First-principles data

r2SCAN+rVV10 run on fcc Pb(111)/hexagonal GdInO3(11-20) finished: minimum atom–atom distance between film and substrate = 2.34 angstrom, interface dipole Δ = 0.239 eV
r2SCAN+rVV10 run on cubic LaPb3(100)/orthorhombic Ca2Ge(001) finished: minimum atom–atom distance between film and substrate = 2.83 angstrom, interface dipole Δ = 1.53 eV
r2SCAN+rVV10 run on R-3 Ba2BiSbO6(01-12) on Fm-3m PbS(100) finished: minimum atom–atom distance between film and substrate = 2.39 angstrom
r2SCAN+rVV10 run on P6/mmm TaB2(10-12) on Pmn21 Cu2ZnSiS4(110), fit 2 finished: minimum atom–atom distance between film and substrate = 2.04 angstrom, interface dipole Δ = 0.118 eV